Simulation summary

Q: What does a mean-field microkinetic model on optB88-vdW//rev-vdW-DF2 (worse than guessing on published processes) give for thermal ALD of NbSi$_2$ on Si-terminated NbSi$_2$(10$\bar{1}$2) using Nb(CH$_3$O)$_5$ and then SiH$_3$Cl (doses: 10 Pa for 2 s then 100 Pa for 10 s, with 5 s purges) (remark: this model missed its lab check; growth from the precursor alone may be false; the model has no sink for the precursor's carbon, so any that stays limits growth; some by-products' volatility is assumed; saturation is unsure, as dense layers rebuild the surface; no growth of NbSi2, with solid SiC favoured; that may be false, as this functional puts deposition too far uphill)?
A: The net GPC (Nb, 100 °C) is 0.00 atoms/nm² and the net GPC (Si, 100 °C) is 0.0052 atoms/nm².

Task: estimate the r2SCAN result for an ordered alloy formed by replacing 1 out of every 16 W atoms with Mn in W [Im$\bar{3}$m, no. 229] (charge-neutral W$_{15}$Mn cell with Pm-3m symmetry, uniaxial tensile loading along [100], all other stress components relaxed to zero).
Answer: bond length d of the most stretched W–W pair at a tensile strain of 0% 3.153 Å, bond length d of the most stretched W–W pair at a tensile strain of 1% 3.186 Å, bond length d of the most stretched W–W pair at a tensile strain of 2.5% 3.236 Å, bond length d of the most stretched W–W pair at a tensile strain of 5% 3.320 Å, bond length d of the most stretched W–W pair at a tensile strain of 7.5% 3.405 Å and bond length d of the most stretched W–W pair at a tensile strain of 10% 3.494 Å

Q: What does TASK give for an In dangling bond (backed by two As and one O) near the interface of Al2O3 on In-terminated InAs(001) (0.5 Å into the InAs from interface 2, the lower cation-terminated (001) face of InAs against Al2O3) (remark: one site in one model; a nearby site is lower; a lower state of another sort isn't counted; a charge may be bound only by the small cell; the same calculation in HSE06 failed its lab check on Si and SiC)?
A: The effective correlation energy U_eff at charge state 0 is 0.59 eV.

Task: estimate the r2SCAN result for Ag at the Σ17 (530)[001] symmetric tilt grain boundary in bcc Mo (substituting for Mo, 3.46 solute atoms per nm²).
Answer: nearest-neighbour Ag–Mo spacing (minimum) 2.77 Å, d$_{min}$(Ag-Ag) 3.15 Å, Bader charge on the silver solute -0.47 e and extra boundary-normal displacement of the grains compared with the clean boundary (positive = expansion) 0.07 Å

Task: estimate the optB88-vdW//rev-vdW-DF2 result for the dissociation of adsorbed CH$_2$ into adsorbed CH and H on Al(CH$_3$)-precovered Al/Ir-terminated IrAl(110) (5.9 Al(CH$_3$)/nm²) (surface cell area 1.02 nm²) (remark: the same calculation in rev-vdW-DF2 missed its lab check on clean surfaces' barriers; the layer rearranges into a higher form than its reference, and a lower one may exist).
Answer: E$_a$ from the adsorbed reactant 0.77 eV and transition-state energy relative to that on the clean surface, both referenced to the gas phase 1.04 eV

Q: What does r2SCAN+rVV10 give for initially bare ZrN(100), after adsorbing 14.3 S per nm² (0.84 nm² cell) (remark: a rebuilt layer, which a real surface needn't reach; its electronic state is in doubt; the slab may be too thin)?
A: The mean net Bader charge on added S coordinated to 4 Zr and lying more than 0.6 Å below at least one of them is -1.25 e and the mean S–Zr bond distance for added S coordinated to 4 Zr and lying more than 0.6 Å below at least one of them is 2.712 Å.

Q: What does HSE06 give for a substitutional rhodium impurity at the silicon site in zinc-blende GeSi [F$\bar{4}$3m, no. 216] (remark: unreliable, as a larger cell changes the relaxation energy greatly)?
A: The relaxation energy for electron capture in charge state +1 is 0.18 eV.

Task: estimate the HSE06 result for a Si vacancy with added 4 H near the interface of pseudomorphic Si0.75Ge0.25 on Si(001) (located in Si, interface 1 at a distance of 3.4 Å) (remark: one site in one model).
Answer: net spin magnetic moment in charge state 0 0.00 μ_B

Q: What does DD-r2SCAN give for an arsenic-site vacancy adjacent to a substitutional beryllium impurity at the gallium site in GaAs (total magnetic moment 1 μB for q = -1 and 0 μB for q = -2) (remark: one charge is never the lowest (negative U); the pair isn't bound at some charges)?
A: The (-/2-) double acceptor level above the valence band is 1.10 eV and the (-/2-) double acceptor level below the conduction band is 0.25 eV.

Q: What does HSE06 (partly with r2SCAN force constants) + T-matrix and Boltzmann transport give for a substitutional niobium impurity at the indium site in InAs (+1 charge state with 1 unpaired e⁻, excluding scattering by free carriers) (remark: the same calculation in r2SCAN missed its lab check on dopants that give free carriers; the defect's scattering is probably a little low; leaves out scattering by the defect's spin or reorientation; from a small supercell, whose images affect the defect strongly)?
A: The phonon thermal conductivity at room temperature and a defect density of 1 × 10¹⁷ cm⁻³ is 27.2 W/m-K, the phonon heat conductivity for 1 × 10¹⁸ defects per cubic centimetre at room temperature is 27.0 W/m-K, the κ$_{ph}$ (T = 300 K, n$_{def}$ = 1 × 10¹⁹ cm⁻³) is 25.0 W/m-K, the lattice thermal conductivity κ$_L$ (300 K, 1e20 defects/cm³) is 16.8 W/m-K and the κ$_L$ at room temperature with 1 × 10²¹ defects/cm³ is 7.78 W/m-K.

Task: estimate the r2SCAN ΔSCF on r2SCAN+rVV10 geometries result for a Cl atom (bonded to Ti; one of 3 alike) of intact adsorbed TiCl4 on fluorinated monoclinic HfO$_2$($\bar{1}$11) surface (18.3 F/nm²) (coverage = 0.76/nm2) (remark: its lab check passed, but had no case like this; the surface is metastable, as it has a lower form; partly dissociated, with a bond stretched by over 18%; a bond of the surface opens).
Answer: binding energy E$_b$ of the chlorine 2p3/2 level with respect to the vacuum level of the surface without adsorbates (calibrated to one measured line) 204.96 eV

Q: What does r2SCAN-D4//ωB97X-D3(BJ) give for the ligand redistribution TiI4(g) + In(CH3)3(g) → Ti(CH3)I3(g) + In(CH3)2I(g) (remark: not checked against measurements; part of the path wasn't followed, so the barrier may be higher)?
A: The enthalpy barrier at 298 K for the singlet channel relative to the free reactants is 11.0 kJ mol⁻¹.

Q: What does PBE0-D3(BJ) on r2SCAN+rVV10 geometries give for the reaction Sc-O + HF → Sc-F + H-O of one molecule with one Sc-O bond in amorphous phase of Sc$_2$O$_3$ (minimum from a search over such bonds) (remark: the same calculation in r2SCAN+rVV10 missed its lab check on reaction energies; a learned potential made the glass; the search is unsure in glasses with a metal; the attacked bond doesn't fully break)?
A: The E(product) − E(empty glass) − E(free molecule) is -1.85 eV.

Q: What does rev-vdW-DF2 give for the transition state for F diffusion into Si-terminated IrSi(011) (b < a < c, 1.3 × 10¹⁴ cm⁻² F, between the most stable sites down to 2.15 Å and from 2.15 to 4.3 Å below the surface) (remark: a whole plane shifted sideways, so it may depend on the slab's size)?
A: The frequency ν of the softer of the two F vibrations perpendicular to the diffusion path, host held fixed is 380 cm⁻¹ and the wavenumber ν̃ of the higher of two localised F modes across the path in a static lattice is 434 cm⁻¹.

Q: What does r2SCAN on HSE06 geometries give for Ir on Ga's site in beta-Ga2O3 [C2/m] (charge +1, spin 1/2, on the Ga site with 6 O at a mean 2.00 Å, about Cs symmetry, nucleus: O with 3 Ga at 1.91 to 2.14 Å and 1 Ir at 1.99 Å, 1.99 Å from the atom with the most spin) (remark: in a test radical the isotropic part was over 25% off the all-electron value)?
A: The ¹⁷O hyperfine coupling (A$_{xx}$ + A$_{yy}$ + A$_{zz}$)/3 is -4.52 MHz and the anisotropic ¹⁷O hyperfine coupling constant b (A∥ = a + 2b) is -5.66 MHz.

Task: estimate the RPBE result for RhSi [P213] (B20 structure, in tension along [111], other stresses relaxed).
Answer: σ$_{true}$ (tension, ε = 27.5%) 17.3 GPa

Task: estimate the HSE06 (partly with r2SCAN force constants) + T-matrix and Boltzmann transport result for the phosphorus interstitial in zinc-blende BAs (defect charge +1, carrier-phonon scattering not included) (remark: the same calculation in r2SCAN missed its lab check on dopants that give free carriers; rough, as it's largely extrapolated to long waves; from a small supercell, whose images affect the defect strongly).
Answer: κ$_L$ at room temperature with 1 × 10²¹ defects/cm³ 18.3 W/m-K

Task: estimate the r2SCAN+rVV10 result for a substitutional gold impurity at the antimony site in orthorhombic Sb$_2$Se$_3$ [Pnma, no. 62] (4c Wyckoff site, 6 Se neighbors, mean distance 2.95 Å).
Answer: Bader charge of the Au atom in charge state +4 0.22 e, Bader charge of the Au atom in charge state 0 0.15 e, Bader charge of the Au atom in charge state -1 0.11 e and Bader charge of the Au atom in charge state -2 -0.02 e

Q: What does ωB97M-V//ωB97X-D3(BJ) give for gaseous Cr(CO)4(PMe3) (name: tetracarbonyl(trimethylphosphine)chromium) (remark: a ground state's spin is unsure)?
A: The energy of the optimised cation relative to the vertically ionised molecule is -0.46 eV.

Task: estimate the HSE06 result for S on C's site next to interstitial H in C [Fd-3m] (net spin 1 μB at charge 0 and 0 μB at charge -1) (remark: such energies were too low in their lab check).
Answer: vertical optical transition energy for electron ionization at q = -1 0.36 eV and E$_{em}$ for hole capture at q = -1 (vertical, if radiative) 4.94 eV

Q: What does HISS give for an aluminum-site vacancy adjacent to a substitutional scandium impurity at the aluminum site in AlN (M$_{tot}$ = 1 μ_B at q = -2, M$_{tot}$ = 0 μ_B at q = -3, metastable state at q = -2) (remark: such barriers missed their lab check, and real ones can be far lower)?
A: The E$_b$,n (classical, CC diagram, q = -2 before capture) is 1.67 eV, the Marcus electron-capture barrier, q = -2 is 1.57 eV and the Marcus barrier for valence-band hole capture by the -3 charge state is 1.48 eV.

Q: What does LAK on r2SCAN geometries give for an O atom (bonded to 2 In, 1 Ga and 1 Zn; 3.46 Å from the defect) at an O vacancy holding two H (charge 0; as two H on metals; the missing O was bonded to 3 In and 1 Zn; nearest metals In at 2.0 Å, Zn at 2.1 Å, In at 2.2 Å, In at 2.3 Å and Zn at 3.6 Å) in amorphous In-Ga-Zn-O (In:Ga:Zn = 2:1:2) (remark: such values missed their lab check; a learned potential made the glass)?
A: The NQCC C_Q for ¹⁷O is -2.10 MHz.

Q: What does r2SCAN give for SrF2 [Fm-3m] (fluorite-type structure, in tension along [111], other stresses relaxed)?
A: The E$_{strain}$ at tensile strain ε = 1% is 0.4 meV per atom, the E$_{strain}$ at tensile strain ε = 2.5% is 2.5 meV per atom, the E$_{strain}$ at tensile strain ε = 5% is 9.9 meV per atom, the E$_{strain}$ at tensile strain ε = 7.5% is 21.0 meV per atom, the E$_{strain}$ at tensile strain ε = 10% is 35.0 meV per atom and the E$_{strain}$ at tensile strain ε = 12.5% is 50.8 meV per atom.

Q: What does HSE06 on r2SCAN geometries give for an O atom (bonded to 1 In and 2 Ga; 3.29 Å from the defect) at interstitial H (charge -1; as a hydroxyl; nearest metals Ga at 2.4 Å, Ga at 2.4 Å, Ga at 2.5 Å, Ga at 2.7 Å and In at 2.9 Å) in amorphous indium gallium oxide with an atomic In:Ga ratio of 1:2 (remark: such values missed their lab check; a learned potential made the glass; metals trap two of the electrons, and in HSE06 such forms are almost never as stable as charge +1; includes a lasting rearrangement of the glass)?
A: The NQCC C_Q for ¹⁷O is 4.84 MHz.

Task: estimate the LDA result for Ca-doped wurtzite ZnO with Ca on 25% of cation sites ((0001) film with ε$_{xx}$ = ε$_{yy}$ = 0% in the film plane, one Zn$_{36}$Ca$_{12}$O$_{48}$ SQS supercell, all dipoles reversed together via the layered hexagonal structure) (remark: the same calculation in r2SCAN+rVV10 missed its lab check; real films switch at far lower fields).
Answer: intrinsic E$_c$ from the steepest slope of the path (forward) 21.7 MV/cm and intrinsic switching field from the maximum slope of the energy path, backward 21.1 MV/cm

Task: estimate the r2SCAN on r2SCAN+rVV10 geometries result for an O atom (bonded to C and Ti) of intact adsorbed Ti(OMe)4 on clean Si-Co-Si trilayer-terminated CoSi$_2$(111) (coverage = 0.91/nm2).
Answer: Q$_{Bader}$ of O (ground state) -1.15 e

Task: estimate the LAK on r2SCAN geometries result for an O atom (bonded to 1 Ga and 3 Zn; 3.14 Å from the defect) at interstitial H (charge -1; as a hydroxyl; nearest metals Ga at 2.4 Å, Zn at 2.4 Å, Zn at 2.8 Å, Zn at 3.0 Å and Zn at 3.1 Å) in amorphous gallium zinc oxide with an atomic Ga:Zn ratio of 1:5 (remark: such values missed their lab check; a learned potential made the glass; metals trap two of the electrons, and in HSE06 such forms are almost never as stable as charge +1; includes a lasting rearrangement of the glass).
Answer: NQCC C_Q for ¹⁷O -0.89 MHz

Q: What does r2SCAN on PBEsol geometries give for a random distribution of interstitial hydrogen in Al$_3$Sc [Pm$\bar{3}$m, no. 221] (concentration of 2.9 per 100 lattice sites, starting from the MLIP-selected site) (remark: the interstitials may not be on their most stable site)?
A: The ΔE/interstitial, DFT-search starting site minus original starting site is 0.01 eV.

Q: What does r2SCAN+rVV10 give for initially bare Al(100), after adsorbing 3.1 I per nm² (1.27 nm² cell) (remark: a rebuilt layer, which a real surface needn't reach)?
A: The q_I from Bader charge analysis, averaged over added I with 2 Al in the first coordination shell is -0.74 e and the ⟨d(I–Al)⟩ for added I bonded to 2 Al is 2.742 Å.

Task: estimate the r2SCAN result for a substitutional magnesium impurity at the silicon site adjacent to a substitutional chlorine impurity at the carbon site in 4H-SiC [P6$_3$mc, no. 186] (minimum-energy configuration at every charge state) (remark: not checked against measurements).
Answer: V$_{rel}$ (q = -1, E$_F$ = VBM) 17.9 Å3, relaxation volume in charge state -1 with the Fermi level at the conduction band minimum 17.6 Å3, strain derivative of the defect formation energy, dE_f/dε, for biaxial tension in the (001) plane, q = -1, E$_F$ at the VBM -440 meV/%, dE_f/dε for uniaxial stress ∥ [100] (ε > 0 in tension, q = -1, E$_F$ = E$_{VBM}$, min. over orientations) -235 meV/% and maximum strain derivative of the defect formation energy over orientations, uniaxial tension along [100], charge state -1, Fermi level at the VBM -134 meV/%

Q: What does RPBE on rescaled rev-vdW-DF2 geometries give for inward diffusion of O at the Si-terminated NiSi2(111) surface (the most weakly bound atom of an adsorbed layer of 5.9 O atoms/nm² (3 per cell), with the others left on the surface, from its most stable site on the surface to that up to 2.58 Å deep) (remark: not checked against measurements; the layer reconstructs the surface, and other reconstructions may be lower; metastable, as a structure with a displaced host atom lies lower; the saddle leads to a state with a displaced host atom; not the effective barrier, as the route passes a lower minimum that would trap the atom)?
A: The E$_{TS}$ − E$_{IS}$ without zero-point energy is 1.09 eV.

Q: What does r2SCAN give for a Zn atom (bonded to 5 O; 2.69 Å from the defect) at interstitial H (charge -1; as H on metal; nearest metals Zn at 1.7 Å, Zn at 1.7 Å, Zn at 2.6 Å, Zn at 2.7 Å and Zn at 2.9 Å) in amorphous indium zinc oxide with an atomic In:Zn ratio of 1:2 (remark: not checked against measurements; a learned potential made the glass; usually not the lowest form at this charge; includes a lasting rearrangement of the glass; without the cell's charged background, about 0.2 eV higher per unit of positive charge; with the core hole its sign may differ)?
A: The initial-state Zn 1s core-level binding energy shift relative to the Zn average in the defect-free film is -0.07 eV and the initial-state Zn 1s core-level shift (CLS) from the same atom's binding energy in the pristine structure is -0.15 eV.